Simulation summary

With DFT-PBEsol, we obtain for Al6Pd5Ni (space group Immm) (on the lattice of Fe6Pd5Ni) a computed band gap of 0.00 eV.

Calculations on BaTi2AlO6 (space group Cm) (uniaxial strain ε = +1% along [001]) with DFT-PBEsol yield a net moment of 0.10 μB per atom.

With DFT-r2SCAN, we obtain for V2CrMo (space group P4/mmm) (on the lattice of V2CrMn) a mean distance to the nearest neighbour of 2.489 Å and a mean distance from the Mo site to its 8 nearest neighbours of 2.489 Å.

Calculations on Cs2CeI6 (space group P-3m1) with SOGGA11 (remark: doubtful) yield a hole mass (harmonic mean over directions) of 1.132 m_e.

Calculations on LuTaSe4 (space group P2/c) (applied [001]–[010] shear of +5.4%) with PET-OMat-S (machine-learned potential) yield an energy relative to the unstrained cell of 4.587 meV/atom and a shear stress of 1.119 GPa.

With PET-MAD-S 1.6 (machine-learned potential), we obtain for CaMg5As4 (space group P-3m1) ((0001) in-plane biaxial strain of +1%) a volume of 22.5 Å³ per atom.

When Al2O3 (α, R-3c) is measured, the band gap is 8.8 eV (direct). With DD-r2SCANH, we obtain for kappa-aluminum(III) oxide a computed smallest direct gap of 8.878 eV and a median energy of the optical transitions of 17.12 eV.

With DFT-r2SCAN, we obtain for ordered CdSe0.8Te0.2 (space group R3m) an energy of formation of -0.70 eV per atom.